{"compound": "UO2Br", "space_group": "Cmcm", "system": "nanosheet, 2L", "method": "r2SCAN+D3(BJ)", "magnetic moment per atom [μB per atom]": 0.25}
{"compound": "UPb2TeO8", "space_group": "P21/c", "system": "(001) slab, thickness t = 11.9 Å", "method": "HSE", "surface energy γ [J/m^2]": 0.54}
{"compound": "Ta2RuCo5", "space_group": "Cmmm", "system": "W substituting for Ta, 1 in 8", "method": "r²SCAN", "cell length a [angstrom]": 7.290, "unit-cell parameter b [angstrom]": 7.318, "lattice parameter c [angstrom]": 3.642, "mean dopant–neighbour distance over the 12 closest atoms [angstrom]": 2.553, "volumetric strain based on volume per atom [%]": -0.437}
{"compound": "Pt-Ag compound Pt3Ag7", "space_group": "Pmm2", "system": "(110) slab, thickness t = 4.6 Å", "method": "HSE", "work function Φ [eV]": 4.88}
{"compound": "Ba-Sr-Zn compound BaSr3Zn2", "space_group": "P4mm", "method": "r2SCAN+SOC", "remark": "doubtful: it includes the strain energy of another functional's geometry", "ΔHf [eV atom⁻¹]": -0.14}
{"compound": "Nb-W-Mo compound Nb5W4Mo", "space_group": "P4/mmm", "system": "(110) slab, thickness t = 9.1 Å", "method": "PET-OMAD-S (machine-learned potential)", "surface energy γ [J/m^2]": 2.83}
{"compound": "gallium aluminum arsenide (GaAl2As3)", "space_group": "Pm", "system": "neutral missing gallium atom (site 1 of 2), periodic cell with 24 atoms", "method": "r²SCAN", "avg. 1NN radial relaxation around the defect (+ outward, − inward) [angstrom]": -0.040, "largest displacement magnitude among host-lattice atoms [angstrom]": 0.143}
{"compound": "scandium titanium nitride (ScTiN)", "space_group": "Pnma", "system": "neutral missing nitrogen atom, periodic cell with 24 atoms", "method": "r²SCAN", "avg. 1NN radial relaxation around the defect (+ outward, − inward) [angstrom]": 0.064, "largest displacement magnitude among host-lattice atoms [angstrom]": 0.314}
{"compound": "Ru-Ir-Cu compound RuIrCu", "space_group": "P4/nmm", "system": "(001) slab, thickness t = 10.8 Å", "method": "HSE", "DOS within ~0.2 eV of EF [states/eV per atom]": 0.796}
{"compound": "Ca-Mg-Au compound CaMg2Au2", "space_group": "I4/mmm", "system": "cadmium-on-magnesium substitution, 1 in every 10 substituted", "method": "GGA-PBEsol", "ΔE_sub [eV]": 0.25}
{"compound": "Sr-Rh-Zn-In compound SrRhZnIn", "space_group": "R3m", "system": "neutral indium-on-zinc antisite, vs. pure elements, 32 atoms/cell", "method": "SevenNet-l3i5 (machine-learned potential)", "formation energy E_f [eV]": -0.03}
{"compound": "Zr-Rh-Ni-Ga compound Zr3Rh2NiGa3", "space_group": "P-62m", "method": "GGA-PBEsol", "compression modulus [GPa]": 164}
{"compound": "niobium molybdenum nitride (NbMoN)", "space_group": "P3m1", "method": "MACE-MPA-0 (machine-learned potential)", "V/N [A^3/atom]": 12.7}
{"compound": "Mg2ZnS2Se", "space_group": "Cmc21", "system": "(110) slab, thickness t = 12.0 Å", "method": "r2SCAN+D3(BJ)-ATM+SOC", "ionization potential [eV]": 6.62}
{"compound": "Zn4S2SeTe", "space_group": "P3m1", "system": "iodine-on-tellurium substitution (site 1 of 2), 1 in every 8 substituted", "method": "GGA-PBEsol", "calculated largest eigenvalue gap in the neighborhood of the Fermi level [eV]": 0.201, "calculated energy of the lowest unoccupied state relative to the highest occupied state [eV]": 0.000}
{"compound": "LaFe2PN", "space_group": "Cmcm", "method": "HSE", "V/N [A^3/atom]": 13.1}
{"compound": "lithium ferrophosphate", "space_group": "Cmcm", "system": "copper-on-iron substitution, 1 in every 4 substituted", "method": "GGA-PBEsol", "total magnetization of the cell [Bohr magnetons]": 13, "maximum local spin moment [Bohr magnetons]": 3.586}
{"compound": "magnesium titanium nitride (MgTiN2)", "space_group": "R-3m", "system": "(10-10) slab, thickness t = 4.3 Å", "method": "PET-OMat-S (machine-learned potential)", "surface energy γ [J/m^2]": 2.53}
{"compound": "lutetium yttrium oxide (LuYO4)", "space_group": "Cm", "system": "(010) slab, thickness t = 9.1 Å", "method": "r²SCAN", "electron affinity [eV]": 1.17}
{"compound": "strontium silver copper arsenide (Sr2AgCuAs2)", "space_group": "P-6m2", "method": "r²SCAN", "cell length a [angstrom]": 4.407, "lattice parameter c [angstrom]": 8.460}
{"compound": "magnesium aluminum oxide", "space_group": "I41/amd", "system": "tungsten-on-magnesium substitution, 1 in every 4 substituted", "method": "mBJ", "total magnetization of the cell [Bohr magnetons]": 4, "maximum local spin moment [Bohr magnetons]": 2.954}
{"compound": "indium gallium nitride (In2GaN3)", "space_group": "P31m", "system": "neutral indium-on-gallium antisite, vs. pure elements, 36 atoms/cell", "method": "MACE-MPA-0 (machine-learned potential)", "formation energy E_f [eV]": 1.05}
{"compound": "9R-BaRuO3", "space_group": "R-3m", "system": "Lu substituting for Ru (site 1 of 2), 1 in 6", "method": "AM05", "DOS within ~0.4 eV of EF [states/eV per atom]": 0.590}
{"compound": "hafnium zirconium nitride (Hf2Zr2N3)", "space_group": "Cm", "system": "oxygen-on-nitrogen substitution (site 3 of 6), 1 in every 18 substituted", "method": "GGA-PBEsol", "ΔE_sub [eV]": -1.47}
{"compound": "L12 TaRh3", "system": "(111) slab, thickness t = 8.9 Å", "method": "optB88-vdW", "work function Φ [eV]": 5.27}
{"compound": "Ru-Rh compound RuRh", "space_group": "P-3m1", "system": "(10-11) slab, thickness t = 9.0 Å", "method": "GGA-PBEsol", "DOS within ~0.2 eV of EF [states/eV per atom]": 1.380}
{"compound": "Sc-Ni-Al compound Sc3NiAl5", "space_group": "P-62m", "method": "SevenNet-l3i5 (machine-learned potential)", "c44 [GPa]": 53.16, "VRH Poisson's ratio": 0.319, "isotropic aggregate VP [km/s]": 6.283, "polycrystalline shear wave velocity [km/s]": 3.241, "elastic-constant Debye temperature TD [K]": 414.3}
{"compound": "hafnium tantalum titanium selenide (HfTaTi2Se8)", "space_group": "C2/m", "method": "r2SCAN+D3(BJ)", "ΔHf [eV atom⁻¹]": -1.26}
{"compound": "ferropseudobrookite (iron dititanate)", "system": "neutral missing oxygen atom (next to 2 Fe and 2 Ti), vs. pure elements, 48 atoms/cell", "method": "r2SCAN+rVV10", "formation energy E_f [eV]": 5.58}
{"compound": "palladium tin germanide (Pd5SnGe)", "space_group": "P4/mmm", "system": "magnesium-on-tin substitution, 1 in every 4 substituted", "method": "HSE", "ΔE_sub [eV]": -0.09}
{"compound": "indium gallium arsenide (InGaAs2)", "space_group": "P-4m2", "system": "neutral gallium-on-indium antisite, vs. pure elements, 32 atoms/cell", "method": "GGA-PBEsol", "formation energy E_f [eV]": -0.23}
{"compound": "Ag6SiSO8", "space_group": "I41/amd", "system": "Nb substituting for Ag (5-fold site), 1 in 12", "method": "GGA-PBEsol", "ΔE_sub [eV]": -2.09}